| Crystal | Case | Theory | Remark | Result |
|---|---|---|---|---|
| β-Si$_3$N$_4$(0001) with surface group densities of 6.0 nm⁻² (OH) and 6.0 nm⁻² (NH) | reaction O-H* + MoO2Cl2 → O-MoO2Cl* + HCl at a full inhibitor layer of bis(dimethylamino)dimethylsilane (bound by SiMe2(NMe2)2 + H* → SiC4H12N* + C2H7N; 2.0 per nm²), less one molecule per cell,, supercell area 1.50 nm², p$_{gas}$ = 10 Pa | transition-state theory on optB88-vdW//r²SCAN+rVV10 | not checked against measurements; the slab has a lower form; with estimated vibrations | log10 of the net rate per site in s⁻¹, ignoring competing reactions (250 °C) 0.2; log10 of the net rate per site in s⁻¹, ignoring competing reactions (400 °C) 0.1; log10 of the net rate per site in s⁻¹, ignoring competing reactions (550 °C) 0.1 |
| a-SiO$_2$ slab with 4.1 surface OH per nm² | reaction [C5H13O2Si]* + Ru(tmm)(CO)3 → [C5H13O2Si]Ru(tmm)(CO)2* + CO (Ru(tmm)(CO)3 = tricarbonyl(trimethylenemethane)ruthenium) at a full inhibitor layer of trimethoxy(propyl)silane (bound by Si(nPr)(OMe)3 + H* → SiC5H13O2* + CH4O; 2.8 per nm²), less one molecule per cell,, supercell area 1.45 nm², p$_{gas}$ = 10 Pa | transition-state theory on r²SCAN+rVV10 | not checked against measurements; an unconfirmed saddle; one patch of a glass that a learned potential made; the slab has a lower form; with estimated vibrations | log10 of the net rate per site in s⁻¹, ignoring competing reactions (150 °C) -17.4; log10 of the net rate per site in s⁻¹, ignoring competing reactions (250 °C) -14.4; log10 of the net rate per site in s⁻¹, ignoring competing reactions (350 °C) -12.3 |
| amorphous Al2O3 with 7.2 OH per nm² | reaction OH* + MeSO3H → O3SMe* + H2O (MeSO3H = methanesulfonic acid), 1.11 nm² cell, gas at 10 Pa | transition-state theory on optB88-vdW//r²SCAN+rVV10 | r2SCAN+rVV10 missed its lab check on sticking probabilities; an upper limit; no saddle was found; one patch of a glass that a learned potential made; the slab has a lower form; with estimated vibrations | log10 of the net rate per site in s⁻¹, ignoring competing reactions (150 °C) 4.4; log10 of the net rate per site in s⁻¹, ignoring competing reactions (250 °C) 4.2; log10 of the net rate per site in s⁻¹, ignoring competing reactions (350 °C) 4.0; log10 of the net rate per site in s⁻¹, ignoring competing reactions (450 °C) 3.8 |
| a-HfO$_2$ slab with 6.7 surface OH per nm² | reaction HfCl4 → HfCl3* + Cl*, supercell area 1.19 nm², p$_{gas}$ = 10 Pa | transition-state theory on r²SCAN+rVV10 | this method missed its lab check on sticking probabilities; one patch of a glass that a learned potential made; the product can fall back, so it assumes a further step that takes 1 s | log10 of the net rate per site in s⁻¹, ignoring competing reactions (150 °C) -2.4; log10 of the net rate per site in s⁻¹, ignoring competing reactions (250 °C) -1.9; log10 of the net rate per site in s⁻¹, ignoring competing reactions (350 °C) -1.6; log10 of the net rate per site in s⁻¹, ignoring competing reactions (450 °C) -1.3 |
| bare Ru(0001) | reaction HfCp(NMe2)3 → C11H22HfN3* + H* (by C-H scission; HfCp(NMe2)3 = (cyclopentadienyl)tris(dimethylamido)hafnium) at a full inhibitor layer of C6H6 (bound by C6H6 → C6H6*; 2.5 per nm²), less one molecule per cell,, 1.57 nm² cell, gas at 10 Pa | transition-state theory on rev-vdW-DF2//r²SCAN+rVV10 | not checked against measurements; an unconfirmed saddle; assumes that the H is carried off; the inhibitors move aside, over an unknown barrier; with estimated vibrations | log10 of the net rate per site in s⁻¹, ignoring competing reactions (150 °C) 1.5; log10 of the net rate per site in s⁻¹, ignoring competing reactions (250 °C) -0.1; log10 of the net rate per site in s⁻¹, ignoring competing reactions (350 °C) -1.2 |
| clean tungsten (110) surface | reaction AlMe2(OiPr) → AlC4H10O* + CH3* (AlMe2(OiPr) = isopropoxodimethylaluminium) at a full inhibitor layer of (dimethylamino)trimethylsilane (bound by SiMe3(NMe2) → SiC5H14N* + ½ H2; 2.0 per nm²), supercell area 1.48 nm², p$_{gas}$ = 10 Pa | transition-state theory on rev-vdW-DF2//r²SCAN+rVV10 | not checked against measurements; from a constrained structure, not a true saddle; other bonds change too; the top may be a constrained point on the way into the layer; with estimated vibrations | log10 of the net rate per site in s⁻¹, ignoring competing reactions (150 °C) -9.8; log10 of the net rate per site in s⁻¹, ignoring competing reactions (250 °C) -8.2; log10 of the net rate per site in s⁻¹, ignoring competing reactions (350 °C) -7.1 |